intermetallic Mg14ZnAl (#123) | DFT-r2SCAN | real permittivity ε′ at 633 nm -33 | imaginary part of the dielectric function at 633 nm 11
Sm5Ru2O12 (samarium ruthenium oxide) (#12) | DFT-r2SCAN (remark: 4f levels left out) | convex hull distance ΔE_hull 0.0 meV per atom | theoretical density 7.18 g/cm³ | M_tot (excl. 4f) 0.00 μB per formula unit